Mo migration by the interstitial mechanism in ZrO2 (P21/c) (monoclinic, charge +2, unpaired electrons: 2) was studied in r2SCAN (remark: In HSE06 the form with 0 unpaired electrons is 0.13 eV lower, and its own barrier is 3.35 eV), where its migration barrier (along [1 0 1]) equals 2.56 eV and its upper bound on the migration barrier (in all three dimensions) equals 2.75 eV.